Calculated properties

monoclinic PdTi₃Ge₂Si₂ (space group Pm) | DFT (PBE) | formation energy: -0.4 eV/atom
orthorhombic CaCdZn₂O₄ (space group Amm2) | WC (remark: doubtful: it includes the strain energy of another functional's geometry) | formation energy: -1.8 eV/atom
cubic perovskite CsHgF₃ (space group Pm-3m) | SCAN | formation energy: -2.2 eV/atom
rhombohedral ZrTa₆C₇ (space group R-3m) | DFT (PBEsol) | formation energy: -0.7 eV/atom
cubic ZrTe (zirconium monotelluride) (space group Fm-3m) | DFT (LDA) (remark: doubtful: it includes the strain energy of another functional's geometry) | formation energy: -0.6 eV/atom
tetragonal CoPt₃Ni₂Si₃ (space group I-4m2) | AM05 (remark: doubtful: it includes the strain energy of another functional's geometry) | formation energy: -0.2 eV/atom
hexagonal ReSeTe (space group P-6m2) | PBE+D3(BJ) | formation energy: 0.1 eV/atom
cubic CoAl₃ (space group Pm-3m) | DFT (LDA) | formation energy: -0.2 eV/atom [experimental value: CoAl3 (phase not stated): formation enthalpy -36.4 kcal/mol (298 K)]
rhombohedral Bi₄SeTe₅ (space group R-3m) | optB88-vdW | formation energy: -0.3 eV/atom
triclinic Na₂BiSbO₄ (space group P1) | RPBE+D3 (remark: doubtful: it includes the strain energy of another functional's geometry) | formation energy: -1.4 eV/atom
Sr2MgSn2O7 (space group P-421m) | PBEsol+D3 (remark: doubtful: it includes the strain energy of another functional's geometry) | formation energy: -2.2 eV/atom
trigonal PdAgCuIn (space group P3m1) | DFT (r2SCAN) (remark: doubtful: it includes the strain energy of another functional's geometry) | formation energy: 0.0 eV/atom
orthorhombic RbB₂C₆ (space group Amm2) | DFT (PBE) | formation energy: -0.1 eV/atom
Zn2GaAl3O8 (space group R-3m) | DFT (PBE) | formation energy: -2.4 eV/atom
Sn3C2Ge (space group Imm2) | DFT (PBEsol) | formation energy: 0.7 eV/atom
monoclinic MnCoSn₂ (space group P2/m) | DFT (r2SCAN) (remark: doubtful: it includes the strain energy of another functional's geometry) | formation energy: 0.0 eV/atom